Simulation summary

According to ωB97M-V/SMD//B3LYP-D4, aqueous-phase scission of the silicon–oxygen bond in Si(OSiH₃)₂(OH)-OH (a molecular model for SiO₂) by H₃PO₄ (explicit solvation by 3 further H2O, 1 mol dm⁻³ etchant, by an associative mechanism) (remark: this method missed its lab check; the change with temperature is unreliable) has a Gibbs energy barrier at 80 °C (largest rise from the reactants or any minimum reached first) of 73.1 kJ/mol, a log10 of the Eyring rate per bond in s⁻¹ (80 °C, 1 mol/L of etchant) of 2.1, a Gibbs energy barrier at 160 °C (largest rise from the reactants or any minimum reached first) of 90.2 kJ/mol and a log10 of the Eyring rate per bond in s⁻¹ (160 °C, 1 mol/L of etchant) of 2.1.